Computed values

When Pnma SrZrO3(010) on P4mm BaTiO3(100) is calculated with r2SCAN+rVV10, the W_sep is 3.10 J/m², the smallest cross-interface atomic separation is 1.92 Å and the dipole potential step across the interface is -2.87 eV.